DFT results

| Compound | Functional | Remark | Result |
|---|---|---|---|
| elementary step CH₃CH* + * → CH₂CH* + H* on Al₃Ti(110) with Al termination | harmonic transition-state theory on RPBE//rev-vdW-DF2 | - | log10 of the forward rate constant in s⁻¹ (200 °C) 0.0; log10 of the forward rate constant in s⁻¹ (300 °C) 2.2; log10 of the forward rate constant in s⁻¹ (400 °C) 3.7; log10 of the backward rate constant in s⁻¹ (300 °C, per site at unit coverages) 7.7 |
| SiH₂F* dissociation into SiH₂* and F* on the Si-terminated C49-TiSi₂(021) surface (a < c < b) | harmonic transition-state theory on r2SCAN+rVV10//rev-vdW-DF2 | the same calculation in rev-vdW-DF2 missed its lab check on barriers | log10 of the forward rate constant in s⁻¹ (200 °C) 3.2; log10 of the forward rate constant in s⁻¹ (300 °C) 4.8; log10 of the forward rate constant in s⁻¹ (400 °C) 5.9; log10 of the backward rate constant in s⁻¹ (300 °C, per site at unit coverages) 4.6 |
| dissociation of adsorbed cyclo[CH(CH₂CH₃)CH₂CH₂CH₂CH₂] into cyclo[C(CH₂CH₃)CH₂CH₂CH₂CH₂]* and H* on Ru(0001) | harmonic transition-state theory on optB88-vdW//rev-vdW-DF2 | the same calculation in rev-vdW-DF2 missed its lab check on barriers | log10 of the forward rate constant in s⁻¹ (200 °C) 3.4; log10 of the forward rate constant in s⁻¹ (300 °C) 5.0; log10 of the forward rate constant in s⁻¹ (400 °C) 6.1; log10 of the backward rate constant in s⁻¹ (300 °C, per site at unit coverages) 6.7; log10 of the reaction probability per collision from the gas (300 °C) -3.4 |
| elementary step *PO → *O + *P on the Co/Si-terminated (100) surface of CoSi | harmonic transition-state theory on optB88-vdW//rev-vdW-DF2 | the same calculation in rev-vdW-DF2 missed its lab check on barriers | log10 of the forward rate constant in s⁻¹ (200 °C) 10.6; log10 of the forward rate constant in s⁻¹ (300 °C) 11.0; log10 of the forward rate constant in s⁻¹ (400 °C) 11.3; log10 of the backward rate constant in s⁻¹ (300 °C, per site at unit coverages) 8.5 |